First-principles data

intermetallic TiTaRu2 (P4/mmm, tetragonal) was studied in PBEsol (remark: doubtful), where its density of states within about 0.4 eV of the Fermi level equals 0.731 states/eV per atom.
Within MACE-MPA-0 (machine-learned potential), the (110) surface of AlTaO4 (I41md) (4.6 Å film) is found to have a surface energy of 1.02 J/m2.